formula, space group, case, theory, ΔE vs. the undeformed cell [meV/atom], uniaxial stress σ (positive in tension) [GPa]
Pb3SnO6, R-3, "+2% uniaxial strain along [11-20], other dimensions held", r2SCAN, 3.472, 3.783